Simulation summary

crystal	symmetry	case	method	remark	result
4H-SiC	-	oxygen dopant on a carbon site adjacent to an oxygen dopant on a carbon site, 4H polytype, charge -1, spin 1/2, on the hexagonal site of C and the hexagonal site of C, about C1 symmetry, nucleus: O with 3 Si at 1.67 to 1.92 Å, part of the defect, 1.86 Å from the atom with the most spin	HSE06	-	p-orbital spin population in the atom's PAW sphere 0.017 electrons
zircon-type HfSiO₄	-	oxygen monovacancy, charge +1, spin 1/2, about Cs symmetry, nucleus: O with 1 Si at 1.61 Å and 2 Hf at 2.13 to 2.29 Å, 1.61 Å from the atom with the most spin, mean of 2 alike	HSE06	this charge is never the stable one	p-orbital spin population in the atom's PAW sphere 0.043 electrons
monoclinic ZrO₂	-	iron dopant on a zirconium site, charge +1, spin 5/2, about C1 symmetry, nucleus: O with 1 Fe at 1.80 Å and 2 Zr at 2.17 to 2.21 Å, 1.8 Å from the atom with the most spin	HSE06	-	p-orbital spin population in the atom's PAW sphere 0.095 electrons
beta-Ga₂O₃	C2/m, no. 12	gallium self-interstitial, charge +2, spin 1/2, about Cs symmetry, nucleus: O with 4 Ga at 1.90 to 2.12 Å, 1.9 Å from the atom with the most spin, mean of 2 alike	HSE06	this charge is never the stable one	p-orbital spin population in the atom's PAW sphere 0.047 electrons
beta-Si₃N₄	P6₃/m, no. 176	oxygen interstitial, charge +1, spin 1/2, about C1 symmetry, nucleus: N with 3 Si at 1.70 to 1.75 Å, 3.29 Å from the atom with the most spin	HSE06	-	p-orbital spin population in the atom's PAW sphere 0.013 electrons
InGaZnO₄	P2/m, no. 10	oxygen self-interstitial, Ga and Zn ordered in rows, charge -1, spin 1/2, about Cs symmetry, nucleus: O with 1 Ga at 1.82 Å, 1 O at 2.08 Å, 2 Zn at 2.15 to 2.17 Å and 1 In at 2.31 Å, 2.08 Å from the atom with the most spin	HSE06	this charge is never the stable one; the state is in doubt	p-orbital spin population in the atom's PAW sphere 0.394 electrons
baddeleyite-type HfO₂	-	nickel dopant on a hafnium site, charge 0, spin 1, about C1 symmetry, nucleus: O with 1 Ni at 2.08 Å and 3 Hf at 2.09 to 2.20 Å, 2.08 Å from the atom with the most spin	HSE06	the ground state is unsure	p-orbital spin population in the atom's PAW sphere 0.057 electrons
α-Al2O3	R-3c	Ge on Al's site, charge 0, spin 1/2, about C3 symmetry, nucleus: O with 3 Al at 1.84 to 1.96 Å and 1 Ge at 1.97 Å, 1.97 Å from the atom with the most spin, mean of 3 alike	HSE06	this charge is never the stable one	p-orbital spin population in the atom's PAW sphere 0.096 electrons
ZnO	-	zinc monovacancy adjacent to a tin dopant on a zinc site, charge +1, spin 1/2, about C1 symmetry, nucleus: O with 4 Zn at 1.95 to 1.99 Å, 3.02 Å from the atom with the most spin	HSE06	-	p-orbital spin population in the atom's PAW sphere 0.030 electrons
α-quartz SiO₂	-	fluorine dopant on an oxygen site adjacent to an aluminum dopant on a silicon site, charge +1, spin 1/2, about C1 symmetry, nucleus: O with 2 Si at 1.60 to 1.63 Å, 2.53 Å from the atom with the most spin	HSE06	HSE06, which gave the structure, may spread the hole too far	p-orbital spin population in the atom's PAW sphere 0.077 electrons
GaN	-	gallium monovacancy adjacent to an iron dopant on a gallium site, charge -2, spin 3, about C1 symmetry, nucleus: N with 3 Ga at 1.92 to 1.93 Å, 3.88 Å from the atom with the most spin	HSE06	-	p-orbital spin population in the atom's PAW sphere 0.543 electrons
bixbyite In₂O₃	-	indium monovacancy, charge +1, spin 1, on the In site with 6 O at a mean 2.19 Å, about C1 symmetry, nucleus: O with 3 In at 2.17 to 2.29 Å, with the most spin	HSE06	a lower, rearranged state exists; the state is in doubt	p-orbital spin population in the atom's PAW sphere 0.713 electrons
rutile TiO2	P42/mnm	Al on Ti's site, charge 0, spin 1/2, about C1 symmetry, nucleus: Ti with 6 O at 1.84 to 2.17 Å, 2.17 Å from the atom with the most spin	HSE06	-	p-orbital spin population in the atom's PAW sphere -0.003 electrons; d-orbital spin population in the atom's PAW sphere -0.017 electrons
Si₂N₂O	Cmc2₁, no. 36	zinc dopant on a silicon site, charge 0, spin 1, about C1 symmetry, nucleus: N with 2 Si at 1.66 to 1.67 Å and 1 Zn at 1.92 Å, 3.03 Å from the atom with the most spin	HSE06	-	p-orbital spin population in the atom's PAW sphere 0.044 electrons
ordered Hf₀.₅Zr₀.₅O₂	Pc, no. 7	titanium dopant on a hafnium site, polar orthorhombic phase, Hf and Zr in alternate (001) planes, charge -1, spin 1/2, about C1 symmetry, nucleus: O with 1 Ti at 2.03 Å and 2 Zr at 2.03 to 2.15 Å, 2.03 Å from the atom with the most spin	HSE06	-	p-orbital spin population in the atom's PAW sphere -0.009 electrons
BN	F-43m	vacancy of B, charge -1, spin 1, about Cs symmetry, nucleus: N with 4 B at 1.56 to 1.59 Å, 2.45 Å from the atom with the most spin, mean of 4 alike	HSE06	-	p-orbital spin population in the atom's PAW sphere 0.029 electrons